Simulation summary

## amorphous InGa3Zn2O8 capped with amorphous Al2O3, O atom (bonded to 1 H at 0.96 Å, 1 Ga at 1.85 Å and 1 Zn at 2.16 Å; bonded to the added H; 0.8 Å into the amorphous InGa3Zn2O8 from the interface) at interstitial H (charge +1; 0.7 Å into the amorphous InGa3Zn2O8 from the interface) in a stack
r2SCAN ΔSCF on HSE06 geometries results
remark: atoms' shifts narrowly missed their lab check; one small model of the interface; includes a wider rearrangement of the stack
core-level O 1s binding-energy shift (relative to the same atom without the defect): 1.54 eV

## amorphous-phase Ga2O3, O atom (neighbours Ga at 1.81 Å (which has 3 O), Ga at 1.89 Å (4 O), Ga at 1.97 Å (6 O); 2.83 Å from the defect) at an O vacancy (charge 0; the missing O was bonded to 3 Ga; nearest metals Ga at 1.3 Å, Ga at 1.8 Å, Ga at 1.9 Å, Ga at 3.2 Å and Ga at 3.4 Å)
LAK ΔSCF on r2SCAN geometries results
remark: not checked against measurements; a learned potential made the glass; includes a lasting rearrangement of the glass
core-level O 1s binding-energy shift (relative to its element's mean in the defect-free film): -0.45 eV

## α-cristobalite SiO2(101) with 4.9 single silanols per nm², O atom (in C6H20HfN3O3Zr; bonded to H and Hf; accepting an H bond from O) of the adsorbed product of the step Hf-O-H* + Zr(NMe2)4 → Hf-O-Zr(NMe2)3* + HNMe2 (earlier: HfCl4 binds at O-H and loses Cl as HCl, then H2O replaces the grafted group's Cl with OH, releasing HCl (three times)), coverage 0.61 per nm²
HSE06 ΔSCF on r2SCAN+rVV10 geometries results
remark: not checked against measurements; the product may have lower forms
core-level O 1s binding-energy shift (relative to O bonded to 2 H in gaseous H2O): -1.98 eV

## OH- and H-passivated Ge(100)-2×1 (one of each per dimer, OH lining one side of the row and H the other), O atom (in ClMoO2; bonded to Mo; one of 2 alike) of the adsorbed product of the step O-H* + MoO2Cl2 → O-MoO2Cl* + HCl, adsorbate coverage of 0.78 per nm²
r2SCAN ΔSCF on r2SCAN+rVV10 geometries results
remark: not checked against measurements; the product may have lower forms; less sure, as electrons probably drifted into a level that the hole pulls down
core-level O 1s binding-energy shift (relative to O bonded to Mo in gaseous MoO2Cl2): -3.16 eV
final-state (screening) part of the O 1s shift (relative to O bonded to Mo in gaseous MoO2Cl2): -1.92 eV

## amorphous In-Ga-Zn oxide (In:Ga:Zn = 2:2:1), O atom (of a hydroxyl; neighbours Ga at 1.88 Å (which has 4 O), Ga at 1.96 Å (4 O); H at 0.991 Å; 0.99 Å from the defect) at interstitial H (charge +1; as a hydroxyl; nearest metals Ga at 2.4 Å, Ga at 2.4 Å, In at 2.9 Å, In at 3.1 Å and Ga at 3.1 Å)
r2SCAN ΔSCF results
remark: a learned potential made the glass; without the cell's charged background, about 0.2 eV higher per unit of positive charge
core-level O 1s binding-energy shift (relative to its element's mean in the defect-free film): 1.69 eV

## amorphous InZnO_x (In/Zn = 1/2), O atom (of a hydroxyl; neighbours Zn at 2.03 Å (which has 4 O), In at 2.20 Å (6 O); H at 0.985 Å; 0.99 Å from the defect) at interstitial H (charge -1; as a hydroxyl; nearest metals Zn at 2.4 Å, In at 2.4 Å, In at 2.8 Å, Zn at 3.0 Å and In at 3.0 Å)
LAK ΔSCF on r2SCAN geometries results
remark: a learned potential made the glass; it may ionize in a larger cell; metals trap two of the electrons, and in HSE06 such forms are almost never as stable as charge +1; without the cell's charged background, about 0.2 eV higher per unit of positive charge
core-level O 1s binding-energy shift (relative to its element's mean in the defect-free film): 0.70 eV

## amorphous InGaZnO4 generated with a cooling rate of 270 K/ps, O atom (of a hydroxyl; neighbours Ga at 1.97 Å (which has 5 O), In at 2.22 Å (6 O), In at 2.48 Å (6 O); H at 0.978 Å; 0.98 Å from the defect) at an O vacancy holding two H (charge +2; as one H on metal and a hydroxyl; the missing O was bonded to 2 In and 2 Zn; nearest metals Zn at 1.7 Å, Zn at 1.9 Å, In at 2.9 Å, In at 3.4 Å and Ga at 3.5 Å)
LAK ΔSCF on r2SCAN geometries results
remark: a learned potential made the glass; includes a lasting rearrangement of the glass; without the cell's charged background, about 0.2 eV higher per unit of positive charge
core-level O 1s binding-energy shift (relative to its element's mean in the defect-free film): 1.62 eV

## HfO2/SiO2:N/Si(001), O atom (bonded to 2 Si at 1.62 to 1.63 Å with an angle of 123°; 2.1 Å into the amorphous SiO2 from the Si/SiO2 interface at the channel's upper face) in a stack
r2SCAN ΔSCF on HSE06 geometries results
remark: atoms' shifts narrowly missed their lab check; one small model of the interface
core-level O 1s binding-energy shift (relative to the mean line inside the amorphous SiO2 on the channel's upper face): -0.25 eV

## amorphous InGaO_x (In/Ga = 1/5), O atom (neighbours Ga at 1.87 Å (which has 4 O), Ga at 1.87 Å (5 O), Ga at 1.99 Å (4 O); 2.54 Å from the defect) at interstitial H (charge -1; as H on metal; nearest metals Ga at 1.6 Å, In at 2.5 Å, Ga at 3.0 Å, Ga at 3.2 Å and Ga at 3.5 Å)
HSE06 ΔSCF on r2SCAN geometries results
remark: not checked against measurements; a learned potential made the glass; usually not the lowest form at this charge; without the cell's charged background, about 0.2 eV higher per unit of positive charge
core-level O 1s binding-energy shift (relative to its element's mean in the defect-free film): -0.53 eV

## amorphous SiO2 capped with amorphous Al2O3, O atom (bonded to 3 Al at 1.75 to 1.88 Å; 4.2 Å from the defect's centre; 5.3 Å into the amorphous Al2O3 from the interface) at interstitial H (charge +1; 5.1 Å into the amorphous Al2O3 from the interface) in a stack
r2SCAN ΔSCF on HSE06 geometries results
remark: atoms' shifts narrowly missed their lab check; one small model of the interface; includes a wider rearrangement of the stack
core-level O 1s binding-energy shift (relative to the mean line inside the amorphous Al2O3 without the defect): 0.95 eV

## (001)Ge/HfO2 structure, O atom (bonded to 1 Ge at 1.73 Å and 1 Hf at 2.14 Å with an angle of 135°; 1.2 Å into the amorphous HfO2 from the interface) in a stack
r2SCAN ΔSCF on HSE06 geometries results
remark: atoms' shifts narrowly missed their lab check; one small model of the interface
core-level O 1s binding-energy shift (relative to the mean line inside the amorphous HfO2): -0.07 eV

## amorphous InGaO_x (In/Ga = 3/1), O atom (of those within 4 Å) whose 1s level changes most at an O vacancy holding one H (charge -1; with two electrons trapped on metals)
LAK ΔSCF on r2SCAN geometries results
remark: not checked against measurements; a learned potential made the glass; without the cell's charged background, about 0.2 eV higher per unit of positive charge; most sites may ionize in a larger cell; some sites include a lasting rearrangement of the glass; most sites are probably less stable than at charge +1
core-level O 1s binding-energy shift (relative to its element's mean in the defect-free film, mean over 9 sites): -0.29 eV
core-level O 1s binding-energy shift (relative to its element's mean in the defect-free film, lowest of 9 sites): -0.90 eV
core-level O 1s binding-energy shift (relative to its element's mean in the defect-free film, highest of 9 sites): 0.51 eV
core-level O 1s binding-energy shift (relative to its element's mean in the defect-free film, mean over the 4 sites where it's bonded to 2 In and 1 Ga): -0.09 eV
core-level O 1s binding-energy shift (relative to its element's mean in the defect-free film, mean over the 4 sites where it's bonded to 3 In): -0.57 eV

## SiO2 on Si(001) (model 3), O atom (bonded to 2 Si at 1.63 to 1.64 Å with an angle of 131°; 3.5 Å from the defect's centre; 1.7 Å into the Si from the interface) at a Si dangling bond (backed by three Si, a model of the Pb1 centre) (charge -1; 0.7 Å into the Si from the interface) in a stack
r2SCAN ΔSCF on HSE06 geometries results
remark: atoms' shifts narrowly missed their lab check; one small model of the interface
core-level O 1s binding-energy shift (relative to the same atom without the defect): -0.68 eV

## Ru(0001)/amorphous SiO2/Ru(0001) with an excess of 1.1 O atoms nm⁻², O atom (bonded to 2 Si at 1.62 to 1.67 Å with an angle of 127°; 2.6 Å from the defect's centre; 4.1 Å into the amorphous SiO2 from the electrode's outer plane) at an O vacancy (3.8 Å into the amorphous SiO2 from the electrode's outer plane) in a stack
PBEsol ΔSCF on r2SCAN geometries results
remark: atoms' shifts narrowly missed their lab check; one small model of the interface
core-level O 1s binding-energy shift (relative to the same atom without the defect): -0.41 eV
initial-state part of the O 1s shift (relative to the same atom without the defect): -0.07 eV
final-state (screening) part of the O 1s shift (relative to the same atom without the defect): -0.34 eV

## (100)-oriented orthorhombic Hf0.5Zr0.5O2 on amorphous SiO2, O atom (bonded to 1 H at 0.97 Å, 1 Hf at 2.08 Å and 1 Zr at 2.20 Å; bonded to the added H; 3.2 Å into the orthorhombic Hf0.5Zr0.5O2 from the interface) at interstitial H (charge +1; 2.2 Å into the orthorhombic Hf0.5Zr0.5O2 from the interface) in a stack
PBEsol ΔSCF on HSE06 geometries results
remark: atoms' shifts narrowly missed their lab check; one small model of the interface; the alloy is an ordered stand-in
core-level O 1s binding-energy shift (relative to the same atom without the defect): 1.86 eV
initial-state part of the O 1s shift (relative to the same atom without the defect): 1.07 eV
final-state (screening) part of the O 1s shift (relative to the same atom without the defect): 0.79 eV

## bare W(110), O atom (bonded to C and Si, and to W of the surface) of intact adsorbed SiMe3(OMe), coverage 0.88 per nm²
PBEsol ΔSCF on r2SCAN+rVV10 geometries results
remark: not checked against measurements
core-level O 1s binding-energy shift (relative to O bonded to C and Si in gaseous SiMe3(OMe), after adding the adsorbate-free surface's work function): 0.28 eV

## tetragonal SrTiO3 (space group I4/mcm), W on Ti's site, charge +2, atom: O with 1 W at 1.91 Å, 1 Ti at 2.08 Å and 4 Sr at 2.72 to 2.92 Å, 1.9 Å from the defect
PBEsol ΔSCF on r2SCAN geometries results
remark: such values missed their lab check
core-level O 1s binding-energy shift (relative to the same site in the perfect crystal): 0.62 eV
core-level O 1s binding-energy shift (relative to the mean over O's sites in the perfect crystal): 0.62 eV

## amorphous In-Ga oxide (In:Ga = 2:1), O atom (neighbours Ga at 1.79 Å (which has 4 O), Ga at 1.80 Å (4 O); 2.17 Å from the defect) at an O vacancy holding one H (charge +1; as H on metal; the missing O was bonded to 2 In and 1 Ga; nearest metals In at 1.9 Å, In at 2.1 Å, Ga at 2.6 Å, Ga at 3.1 Å and Ga at 3.3 Å)
r2SCAN ΔSCF results
remark: not checked against measurements; a learned potential made the glass; without the cell's charged background, about 0.2 eV higher per unit of positive charge
core-level O 1s binding-energy shift (relative to its element's mean in the defect-free film): -0.58 eV

## (010)-oriented monoclinic HfO2 between two (001)-oriented TiN electrodes with O added at an areal density of 7.5 nm⁻², O atom (bonded to 3 Hf at 1.99 to 2.23 Å; 2.2 Å from the defect's centre; 3.8 Å into the monoclinic HfO2(010) from the electrode's outer plane) at an O vacancy (1.6 Å into the monoclinic HfO2(010) from the electrode's outer plane) in a stack
LAK ΔSCF on r2SCAN geometries results
remark: atoms' shifts narrowly missed their lab check; one small model of the interface; a lower structure may be missing
core-level O 1s binding-energy shift (relative to the same atom without the defect): 0.51 eV

## hydroxylated m-HfO2(-111) slab with 2.3 singly coordinated and 2.3 bridge-bonded OH groups per nm² of surface, O atom (bonded to N, and to Hf of the surface) of intact adsorbed N2O, adsorbate coverage of 0.76 per nm²
HSE06 ΔSCF on r2SCAN+rVV10 geometries results
remark: not checked against measurements; less sure, as electrons probably drifted into a level that the hole pulls down
core-level O 1s binding-energy shift (relative to O bonded to N in gaseous N2O): -0.97 eV

## a-Al2O3/ML-MoS2, O atom (bonded to 2 Al at 1.71 to 1.87 Å with an angle of 90°; 0.0 Å from the defect's centre; 1.3 Å into the amorphous Al2O3 from the interface) at an O dangling bond (backed by one Al) (charge -1; 1.3 Å into the amorphous Al2O3 from the interface) in a stack
r2SCAN ΔSCF on HSE06+D3(BJ) geometries results
remark: atoms' shifts narrowly missed their lab check; one small model of the interface
core-level O 1s binding-energy shift (relative to the same atom without the defect): -3.27 eV

## bare a-Al2O3 surface, O atom (in OH; bonded to H, and to Al of the surface; accepting an H bond from O) of reacted H2O (split into OH (on Al) and H (on O)), adsorbate coverage of 0.90 per nm²
HSE06 ΔSCF on r2SCAN+rVV10 geometries results
remark: not checked against measurements; one small patch, and a learned potential made the glass; other products may be lower
core-level O 1s binding-energy shift (relative to O bonded to 2 H in gaseous H2O): -2.06 eV

## amorphous In-Ga-Zn oxide (In:Ga:Zn = 2:1:1), O atom (neighbours Ga at 1.85 Å (which has 4 O), In at 2.10 Å (5 O), In at 2.17 Å (5 O); 2.63 Å from the defect) at an O vacancy holding one H (charge +1; as H on metal; the missing O was bonded to 2 In and 2 Zn; nearest metals Zn at 1.8 Å, Zn at 2.0 Å, In at 2.3 Å, In at 2.6 Å and Ga at 3.4 Å)
LAK ΔSCF on r2SCAN geometries results
remark: not checked against measurements; a learned potential made the glass; without the cell's charged background, about 0.2 eV higher per unit of positive charge
core-level O 1s binding-energy shift (relative to its element's mean in the defect-free film): 0.66 eV

## 4H-silicon carbide, C interstitial neighboring interstitial O, 4H polytype, charge +2, on the C site with 4 Si at 1.88 to 1.90 Å, atom: O with 1 C at 1.47 Å and 2 Si at 1.67 to 1.73 Å, part of the defect
r2SCAN ΔSCF results
remark: such values missed their lab check
core-level O 1s binding-energy shift (relative to O on C's site at charge +2): 0.03 eV
initial-state part of the O 1s shift (relative to O on C's site at charge +2): -0.78 eV
final-state (screening) part of the O 1s shift (relative to O on C's site at charge +2): 0.81 eV